Calculated properties

r²SCAN run on SnPb3O8 (P3_221, no. 154), (11-20) face (remark: perhaps lowered by a distortion) finished: surface energy = 0.50 J/m²
r²SCAN run on GaPd2Mg2 (C2/c, no. 15), (11-3) face finished: surface energy = 1.17 J/m²
r²SCAN run on AgPr2Si3 (P6/mmm, no. 191) finished: width of the hyperbolic range of photon energy = 0.00 eV, chroma C* = 9, lightness L* = 76, redness a* = 3, yellowness b* = 9, least plasma energy over polarisations = 2.53 eV
r²SCAN run on tin sesquioxide (R-3, no. 148) finished: net magnetic moment = 0.00 μB per atom